Computed values

When Vac_{N}–O_{N} in GaN (gallium nitride) (lowest formation energy configuration for each q) is calculated with r²SCAN (remark: the pair may not be bound; its two charges lie on unlike sites or axes; not checked against measurements), the (+2/+1) defect level above the top of the valence band is 1.83 eV, the pressure coefficient of ε(+2/+1) − E_V is -10 meV/GPa and the pressure derivative of the (+2/+1) level depth below the conduction-band minimum is 46 meV/GPa.
We ran r2SCAN+rVV10 on substitutional O on the Te sublattice next to an adjacent V_Te in the same Te sublayer of unsupported monolayer 2H-MoTe2 (remark: such values missed their lab check) and found that its (+1/0) defect level above the top of the valence band is -0.25 eV, its (+1/0) defect level below the bottom of the conduction band is 1.42 eV, its ε(+1/0) vs. vacuum is -5.33 eV, its (0/−1) defect level above the top of the valence band is 0.89 eV, its (0/−1) defect level below the bottom of the conduction band is 0.28 eV and its ε(0/-1) vs. vacuum is -4.18 eV.
We ran HISS on Bi on Hf's site in monoclinic HfO2 (P21/c) (net spin 1 μB at charge 0 and 0 μB at charge -1) (remark: one charge is never the lowest (negative U); this method missed its lab check) and found that its (0/−1) defect level above the top of the valence band is 2.43 eV and its (0/−1) defect level below the bottom of the conduction band is 4.14 eV.
We ran HSE06 on Cu_{C} in C (Fd-3m) (lowest formation energy configuration for each q) and found that its (−1/−2) defect level above the top of the valence band is 4.04 eV, its pressure coefficient of ε(-1/-2) − E_V is 3 meV/GPa and its pressure derivative of the (-1/-2) level depth below the conduction-band minimum is 2 meV/GPa.